Computed values

Task: estimate the rev-vdW-DF2 result for neutral V(Se) (site 1 of 8) in ordered Hf₀.₅Zr₀.₂₅Ti₀.₂₅Se₂ (space group No. 156) (36-atom simulation cell, with respect to the elemental phases).
Answer: energy of formation 3.74 eV

Task: estimate the r2SCAN+D3(BJ) result for a sheet of CaSn2S5 (space group Pmmn) (3 layers).
Answer: conduction band minimum below the vacuum level 4.94 eV

Q: What does SG4 give for the (100) surface of SnCu₂Au₂ (space group No. 127) (d_slab = 3.5 Å) (remark: doubtful)?
A: The N(E) within ~0.2 eV of E_F is 0.340 states/eV per atom.

Task: estimate the r2SCAN result for GdSeO3Cl (space group Pnma).
Answer: magnetic moment per atom 1.17 μB per atom

Q: What does PBEsol give for the (010) surface of Cu2ZnSiSSe3 (space group Cm) (7.7 Å film)?
A: The ionisation energy is 5.39 eV.

Q: What does PBEsol give for a thin film exposing the (100) face of Au₅Ni (t_film ≈ 13 Å, surface ∥ parent {100}_tet, Ag replacing the outermost Au)?
A: The mean NN distance is 2.686 Å, the height difference Δz between the highest and lowest atoms is 11.46 Å and the nearest-neighbor distance between a substituted site and the rest of the film is 2.631 Å.

Q: What does r2SCAN give for the (110) surface of Ag₂GeTe₃ (space group No. 36) (d_slab = 6.6 Å)?
A: The ionisation energy is 5.36 eV.

Task: estimate the r2SCAN result for ordered GaAs₀.₅Sb₀.₅ (space group No. 31).
Answer: cell volume per atom 25.7 A^3/atom

Q: What does LDA give for CuPd₂Ta (space group No. 139)?
A: The N(E) within ~0.2 eV of E_F is 0.523 states/eV per atom and the Fermi velocity averaged over the Fermi surface is 2.755 10⁵ m/s.

Q: What does LDA give for the (11-20) surface of ordered Mg₀.₄Cd₀.₆S₀.₂Te₀.₈ (space group No. 160) (d_slab = 8.9 Å)?
A: The computed band gap is 1.67 eV.

Task: estimate the LDA result for Sn₃Zr₂S₁₀ (space group No. 164).
Answer: computed largest eigenvalue gap in the neighborhood of the Fermi level 0.837 eV and computed E_LUMO − E_HOMO 0.837 eV

Task: estimate the PBEsol result for the (100) surface of NiCu2Si (space group I-4m2) (5.4 Å film) (remark: doubtful).
Answer: N(E) within ~0.2 eV of E_F 0.520 states/eV per atom

Q: What does r2SCAN give for Ru₄VTa₂Sc (space group No. 123)?
A: The cell length a is 4.427 Å, the unit-cell edge length c is 6.250 Å, the density is 11.68 g/cm3, the mean NN distance is 2.705 Å, the mean V–neighbor distance (8 nearest neighbors) is 2.700 Å and the mean Ta–neighbor distance (8 nearest neighbors) is 2.710 Å.

Task: estimate the HISS result for the (010) surface of SnPb₄Se₂Te₃ (space group No. 12) (d_slab = 8.9 Å) (remark: doubtful: it includes the strain energy of another functional's geometry).
Answer: surface energy 0.21 J m-2

Q: What does HSE06 give for calcium dioxide (CaO₂) (space group No. 205)?
A: The density is 2.991 g/cm3, the mean NN distance is 1.772 Å, the cell length a is 5.429 Å and the mean Ca–neighbor distance (6 nearest neighbors) is 2.367 Å.
When CaO2 (I4/mmm) is measured, the density is 3.23 g/cm³.

Task: estimate the PBEsol result for Nb(Zr) in ZrLi₂K₂Te₄ (space group No. 21) (1-in-4 replacement).
Answer: net μ_spin per cell 1 Bohr magnetons and maximum site-projected spin moment 0.623 Bohr magnetons